Calculated properties

Task: estimate the RPBE result for Cu at the Σ3 STGB (boundary plane (111), tilt axis [1-10]) in bcc Mo (1.45 solutes per nm² of boundary) (remark: the same calculation in r2SCAN missed its lab check).
Answer: segregation energy from its most stable site in bulk Mo (negative if bound) (most stable site) -0.88 eV